{"compound": "Nb1 O8 Ta1 Y2", "space_group": "P2", "method": "vdW-DF2", "harmonic mean of the directional hole effective masses [m₀]": 1.868}
{"compound": "C3 N1 Zr4", "space_group": "Pm3̄m", "system": "on the lattice of Ti4C3N", "method": "PBEsol", "mean nearest-neighbor separation [angstrom]": 2.135, "Zr-site bond length averaged over the 6 nearest neighbours [angstrom]": 2.135}
{"compound": "Sc1 Se2 Tl1", "space_group": "R3̄m", "system": "-3.6% uniaxial strain along [0001]", "method": "PBEsol", "strain energy per atom [meV/atom]": 7.421, "σ_uniaxial (tensile > 0) [GPa]": -2.561}
{"compound": "Ga1 Hg1", "space_group": "Aem2", "system": "on the lattice of InGa", "method": "r2SCAN", "remark": "doubtful", "density of electronic states g(E) within roughly 0.2 eV on either side of the Fermi level [states/eV per atom]": 0.406}
{"compound": "B2 YZn", "space_group": "Pm-3m", "system": "+2% biaxial strain in the (111) plane", "method": "r2SCAN", "density of electronic states g(E) within roughly 0.2 eV on either side of the Fermi level [states/eV per atom]": 0.900, "⟨v_F⟩ [10⁵ m/s]": 3.896, "strain energy per atom [meV/atom]": 7.866, "mean in-plane stress σ_∥ (positive = tensile) [GPa]": 2.744}
{"compound": "WMoN2", "space_group": "Cc", "system": "-3% biaxial strain in the (001) plane", "method": "SevenNet-0 (machine-learned potential)", "strain energy per atom [meV/atom]": 42.53, "mean in-plane stress σ_∥ (positive = tensile) [GPa]": -22.51}
{"compound": "Mo3 Ti1", "space_group": "R3̄m", "method": "MACE-MPA-0 (machine-learned potential)", "compression modulus [GPa]": 249}
{"compound": "hexagonal TaB₂", "system": "+2.25% shear strain between [11-20] and [1-100]", "method": "PET-MAD-S 1.6 (machine-learned potential)", "remark": "without LO-TO splitting", "highest phonon wavenumber at q = 0 (without LO–TO splitting) [cm^-1]": 856}
{"compound": "BiAlO3", "space_group": "R3m", "method": "HSE06", "calculated band gap [eV]": 3.8}
{"compound": "alpha-Zr", "space_group": "P63/mmc", "method": "PBEsol", "density of electronic states g(E) within roughly 0.2 eV on either side of the Fermi level [states/eV per atom]": 1.024, "⟨v_F⟩ [10⁵ m/s]": 2.888}
{"compound": "C1 Ge3 Si4", "space_group": "P4̄3m", "system": "+1.5% biaxial strain in the (001) plane", "method": "GFN1-xTB (tight binding)", "average volume per atom [Å3/atom]": 20}
{"compound": "Cr2 La1 O6 Sc1", "space_group": "R3", "system": "at 5 GPa", "method": "PBE", "magnetic moment [μB/atom]": 0.0}
{"compound": "GeSb2SeTe3", "system": "sheet, +1% uniaxial strain along a shortest lattice vector", "method": "PBEsol", "calculated E_g^dir [eV]": 0.730}
{"compound": "Al1 Bi1 Fe2 O6", "space_group": "R3", "system": "-1.5% biaxial strain in the (0001) plane", "method": "PBE", "a [angstrom]": 5.176, "c [angstrom]": 14.37, "mass density [g/cm^3]": 6.628, "mean nearest-neighbor separation [angstrom]": 1.969, "shortest bond length from Al to its first coordination sphere [angstrom]": 1.943, "first-shell Al bond distance (max.) [angstrom]": 1.948}
{"compound": "Al1 Mg1", "space_group": "P2/m", "method": "MEAM (force field)", "average volume per atom [Å3/atom]": 20}
{"compound": "Cu1 Ta1", "space_group": "C2/m", "method": "PBE", "average volume per atom [Å3/atom]": 16}